{"formula": "Sc3Se2S", "sg": "Immm", "case": "+2% uniaxial strain along [001]", "xc": "r2SCAN meta-GGA", "N(E) within ~0.2 eV of EF [states/eV per atom]": 0.521, "strain energy per atom [meV per atom]": 2.397, "axial stress under uniaxial loading (tensile positive) [GPa]": 2.012}
{"formula": "Cu3Ir4Si2", "sg": "P-3m1", "xc": "HSE06 hybrid DFT", "N(E) within ~0.2 eV of EF [states/eV per atom]": 0.355}
{"formula": "Ti2Au", "sg": "I4/mcm", "xc": "rev-vdW-DF2", "N(E) within ~0.2 eV of EF [states/eV per atom]": 1.424}
{"formula": "VFeCoGa", "sg": "F-43m", "xc": "SCAN", "N(E) within ~0.2 eV of EF [states/eV per atom]": 0.523, "average Fermi velocity [10⁵ m/s]": 2.179, "near-EF spin polarization [%]": 80.63, "largest on-site spin moment [Bohr magnetons]": 0.905}
{"formula": "Zr2PdAl3", "sg": "R-3m", "case": "+3% [1-100] uniaxial strain", "xc": "optB88-vdW", "N(E) within ~0.2 eV of EF [states/eV per atom]": 1.036, "strain energy per atom [meV per atom]": 8.322, "axial stress under uniaxial loading (tensile positive) [GPa]": 4.965}
{"formula": "La2AsTe", "sg": "R-3m", "case": "-0.5% biaxial strain in the (11-20) plane", "xc": "DFT (PBEsol)", "N(E) within ~0.2 eV of EF [states/eV per atom]": 0.438, "average Fermi velocity [10⁵ m/s]": 5.469, "strain energy per atom [meV per atom]": 0.571, "average in-plane stress (σxx + σyy)/2 (tensile > 0) [GPa]": -0.613}
{"formula": "LaYGaSn", "sg": "Amm2", "xc": "DFT (PBEsol)", "N(E) within ~0.2 eV of EF [states/eV per atom]": 0.837, "average Fermi velocity [10⁵ m/s]": 2.655, "Voigt–Reuss–Hill shear modulus [GPa]": 37.99, "VRH Young's modulus [GPa]": 95.35, "directionally averaged bare plasma frequency [eV]": 2.820, "product of resistivity and electron mean free path, averaged over directions [10⁻¹⁶ Ω m²]": 20.20}
{"formula": "Cu6AlGe", "sg": "P-6m2", "xc": "LDA (VWN)", "N(E) within ~0.2 eV of EF [states/eV per atom]": 0.323}
{"formula": "HfNi", "sg": "P4/nmm", "xc": "DFT (PBEsol)", "N(E) within ~0.2 eV of EF [states/eV per atom]": 1.153, "average Fermi velocity [10⁵ m/s]": 2.009}
{"formula": "YAu2Ge2", "sg": "I4/mmm", "case": "at 6 GPa", "xc": "DFT-LDA", "N(E) within ~0.2 eV of EF [states/eV per atom]": 0.230}
{"formula": "NbW4", "sg": "I4/mmm", "xc": "DFT-LDA", "N(E) within ~0.2 eV of EF [states/eV per atom]": 0.349}
{"formula": "BaMnAs", "sg": "P4/nmm", "xc": "HSEsol", "remark": "doubtful: it relaxed to a cell whose proportions differ from the given one's by over 8%", "N(E) within ~0.2 eV of EF [states/eV per atom]": 0.178, "near-EF spin polarization [%]": -76.42, "largest on-site spin moment [Bohr magnetons]": 4.345}